Computed values

At the PET-MAD-S 1.6 (machine-learned potential) level, AlSr (No. 194) shows a volume of 37.1 Å³/atom.
According to PET-OMat-S+D3(BJ) (machine-learned potential), diphosphorus triselenide (No. 12) has an enthalpy of formation of 0.02 eV atom⁻¹.
According to r2SCAN, a neutral Nb-on-Pd antisite (site 4 of 4) in Nb2MnPd9 (P4/mmm) (24-atom cell) has an average outward displacement of the defect's nearest neighbors of 0.010 Å and a max. displacement of host atoms of 0.078 Å.
At the LDA level, NiRu4Zr5(110) (No. 123) (6.8 Å thick layer) (remark: doubtful: it includes the strain energy of another functional's geometry) shows a surface formation energy of 2.41 J m-2.
At the HSE06 level, a neutral N vacancy in Ca3GaN (Pm-3m) (35-atom cell, from the pure elements) (remark: doubtful: it includes the strain energy of another functional's geometry) shows a formation energy E_f of 1.27 eV.
At the HSE06 level, Si-site Ag (AgSi) in B20 cobalt monosilicide (No. 198) (x_Ag = 12.5%) shows a calculated energy gap between occupied and unoccupied states of 0.000 eV.
At the MS-B86bl level, Zn-site In (InZn) (next to 4 Se) in Zn3HgSe2Te2 (No. 156) (on 1 of 12 sublattice sites) (remark: doubtful: the moment doesn't fit the electron count, so bands are partly filled on this k-mesh) shows a total spin moment ms of the cell of 0.673 Bohr magnetons and a highest spin moment of any atom of 0.175 Bohr magnetons.
At the r2SCAN level, the (010) surface of TaNbO5 (P21/m) (3.8 Å film) shows a surface formation energy of 0.67 J m-2.
At the HSEsol level, Al3PdSr(100) (No. 107) (8.7 Å thick layer) (remark: doubtful: it includes the strain energy of another functional's geometry) shows a surface formation energy of 1.13 J m-2.
According to r2SCAN, a neutral F interstitial defect (F_i) in Li3K2Br5 (No. 12) (30-atom supercell) has a total spin moment ms of the cell of 1 Bohr magnetons and a highest spin moment of any atom of 0.337 Bohr magnetons.
At the LDA level, Si-site Ge (GeSi) in Al2CaSi2 (No. 194) (on 1 of 12 sublattice sites) shows an average DOS within approximately ±0.4 eV of the Fermi level of 0.198 states/eV per atom.
At the r2SCAN level, La3NiSn (P63/mmc) shows a lattice parameter a of 7.560 Å, a lattice parameter c of 5.777 Å, a density of 6.901 g/cm^3, a mean NN distance of 2.933 Å and a shortest interatomic distance d_min of 2.791 Å.
According to PBEsol, Nb-site Ni (NiNb) in rhombohedral potassium niobate (No. 160) (x_Ni = 11.1%) has a highest spin moment of any atom of 0.044 Bohr magnetons.
At the r2SCAN level, N-site O (ON) (site 2 of 2) in Ga3N2P (No. 157) (on 1 of 12 sublattice sites) shows a lattice parameter a of 5.919 Å, a lattice parameter c of 5.636 Å, a mean dopant-site bond length (CN = 4) of 2.061 Å and a change in cell volume per atom of 1.349 %.
Experiment gives Cu3Ge (Pmmn) a work function of 4.47 eV (epitaxial film on sapphire, average value, Kelvin probe force microscopy). At the r2SCAN level, the (100) surface of Cu3Ge (I4/mmm) (11.0 Å film) shows a work function φ of 4.67 eV.
According to HSE06, PtNiO4 (No. 10) (remark: doubtful: it includes the strain energy of another functional's geometry) has a ΔE_mix vs. P-3m1 NiO2 and P-3m1 PtO2 of 31.86 meV/atom.